Al5Ho3O12 garnet by DFT-HSE06 (remark: 4f levels left out) => computed least direct gap 6.35 eV
tetragonal CdHg2MgTe4 [I-42m] by r2SCAN+rVV10 => hole mass (in the ab plane) 0.59 m_e, hole mass (along c) 0.61 m_e